Crystal & Space group & System & Method & Result \\
\hline
Si & Fd-3m & recoiling Si atom, bonded to 4 Si, 144-atom cell at 0 K, kicked about 3° off [-1-1-1], 69° from pointing at a bonded neighbour, on a line that passes 2.0 Å from the Si atom 4.0 Å ahead, one trajectory after a recoil of 10.9 eV & r2SCAN molecular dynamics & displacement of the primary knock-on atom from its lattice site at 37.09 fs 2.55 angstrom; displacement of the primary knock-on atom from its lattice site at 57.81 fs 3.31 angstrom; displacement of the primary knock-on atom from its lattice site at 85.08 fs 3.96 angstrom \\
silicon nitride & - & recoiling N atom, β-Si3N4 structure, on a threefold axis, bonded to 3 Si, 182-atom cell at 0 K, kicked along [-0.01 0.26 -0.26 -1], 64° from pointing at a bonded neighbour, on a line that passes 1.5 Å from the N atom 2.4 Å ahead, one trajectory after a recoil of 17.2 eV & r2SCAN molecular dynamics & displacement of the primary knock-on atom from its lattice site at 27.96 fs 2.33 angstrom; displacement of the primary knock-on atom from its lattice site at 40.49 fs 2.69 angstrom; displacement of the primary knock-on atom from its lattice site at 60.24 fs 2.76 angstrom; displacement of the primary knock-on atom from its lattice site at 86.89 fs 2.73 angstrom; displacement of the primary knock-on atom from its lattice site at 132.51 fs 2.80 angstrom; displacement of the primary knock-on atom from its lattice site at 195.66 fs 3.01 angstrom \\
SiC & F-43m & recoiling C atom, bonded to 4 Si, 184-atom cell at 0 K, kicked along [1 0.08 0.09], 55° from pointing at a bonded neighbour, on a line that passes 0.5 Å from the C atom 4.3 Å ahead, one trajectory after a recoil of 22.6 eV & r2SCAN molecular dynamics & displacement of the primary knock-on atom from its lattice site at 270.63 fs 4.19 angstrom \\
Ge & Fd-3m & recoiling Ge atom, bonded to 4 Ge, 144-atom cell at 0 K, kicked along [-0.04 -0.73 1], 35° from pointing at a bonded neighbour, on a line that passes 0.6 Å from the Ge atom 4.0 Å ahead, one trajectory after a recoil of 51.4 eV & r2SCAN molecular dynamics & displacement of the primary knock-on atom from its lattice site at 5.82 fs 0.67 angstrom; displacement of the primary knock-on atom from its lattice site at 7.82 fs 0.90 angstrom; displacement of the primary knock-on atom from its lattice site at 12.02 fs 1.34 angstrom; displacement of the primary knock-on atom from its lattice site at 17.64 fs 1.89 angstrom; displacement of the primary knock-on atom from its lattice site at 25.89 fs 2.64 angstrom; displacement of the primary knock-on atom from its lattice site at 39.91 fs 3.47 angstrom \\